DFT results

Pb27PdTi2O33 [P1]
functional: r2SCAN+rVV10
ρ_calc: 9.34 g/cm^3
energy relative to the most stable decomposition products: 57 meV atom⁻¹
E_coh: 4.45 eV/atom

barium iridium trioxide [C2/c, #15]
functional: r2SCAN+rVV10
ρ_calc: 9.28 g/cm^3
energy relative to the most stable decomposition products: 27 meV atom⁻¹
E_coh: 5.52 eV/atom
DOS at EF: 0.40 per eV per atom
experimental value: density 9.17 g/cm³ (6H, crystallographic density)

tantalum trisulphide [C2/m, #12]
functional: r2SCAN+D4
ρ_calc: 5.80 g/cm^3
energy relative to the most stable decomposition products: -54 meV atom⁻¹
DOS at EF: 0.10 per eV per atom
experimental value: TaS3 (monoclinic, P21/m): density 6.2 g/cm³ (X-ray diffraction)

Mg4AuTi5O16 [P1]
functional: DFT-r2SCAN
ρ_calc: 4.53 g/cm^3
energy relative to the most stable decomposition products: 97 meV atom⁻¹
E_coh: 5.84 eV/atom